DFT results

DFT-r2SCAN predicts that Al4TaNb3O16 (P2) has an average volume per atom of 10 Å³/atom.

DFT-r2SCAN gives Mn$_4$SiB$_2$ (C2/m, no. 12) (remark: the magnetic order is undecided) a largest site-resolved magnetic moment of 2.89 μB, a μ_0M_s of 0.65 T and a spin polarization ratio at the Fermi energy (absolute value) of 37 %.

DFT-r2SCAN gives Co$_8$Mn (I4/mmm, no. 139) an average volume per atom of 11 Å³/atom.

DFT-r2SCAN gives PtRh$_2$Co$_3$ (Cmcm, no. 63) an average volume per atom of 13 Å³/atom.

r2SCAN+U predicts that V2WO7 (P21/c) (remark: the magnetic order is undecided) has a largest site-resolved magnetic moment of 0.87 μB, a μ_0M_s of 0.00 T and a magnetic energy difference ΔE = E$_{other}$ − E$_{FM}$ (lowest-energy other order) of 0.0 meV per magnetic atom.

r2SCAN+rVV10 gives MgCs$_2$Te$_2$ (P$\bar{4}$m2, no. 115) a formation energy per atom of -1.1 eV atom⁻¹.

r2SCAN+DMFT at 600 K predicts that GaMn$_2$Ta$_3$N (Fd$\bar{3}$m, no. 227) (double counting: following, bands: r2scan, kelvin: 600) has a magnetic-ion contribution to the states at the poorer edge of the DMFT gap (0 if there is no gap or a wide band sets it) of 0.00 %.

DFT-PBEsol gives Nb5Fe4Pd (C2/m) an average volume per atom of 14 Å³/atom.

DFT-r2SCAN gives Al$_2$Sr$_2$Se$_5$ (Pbca, no. 61) a mass per unit volume of 4.29 g/cm³ and a cohesion energy of 4.26 eV atom⁻¹.

DFT-r2SCAN gives AlCoMn (Cmcm, no. 63) a stabilisation energy of spiral magnetic order with respect to the lowest-energy collinear order of 0.0 meV per magnetic atom, a magnitude of the spin-spiral wave vector q of 0 ° per nm and a spin-spiral turn angle between the closest neighbors that turn, measured from collinear alignment of 0.00 degrees.

r2SCAN+rVV10 gives MgSnO (Pmmm) a formation energy per atom of -2.0 eV atom⁻¹.

DFT-r2SCAN gives Heusler InMnPd$_2$ an average volume per atom of 16 Å³/atom.

DFT-r2SCAN predicts that copper germanide (Fm$\bar{3}$m, no. 225) has an average volume per atom of 12 Å³/atom.

r2SCAN+U gives Ni$_4$Sr$_8$O$_{15}$ (Pmmm, no. 47) an average volume per atom of 13 Å³/atom.

DFT-PBEsol gives the (023) surface of Ti3BO (Cmcm) a surface energy γ of 2.3 J m-2.

r2SCAN+U gives PtNi$_2$CuO$_5$ (P$\bar{1}$, no. 2) an average volume per atom of 11 Å³/atom.